MACE-MPA-0 (machine-learned potential) predicts that Ag3As11 in Cm, No. 8 ((001) plane strained biaxially by +1%) has a lowest optical-branch frequency at the BZ center (negative for an imaginary mode) of 41.07 cm^-1.

r2SCAN predicts that Pd3InSnBi in R3, No. 146 has a lowest optical-branch frequency at the BZ center (negative for an imaginary mode) of 44.28 cm^-1.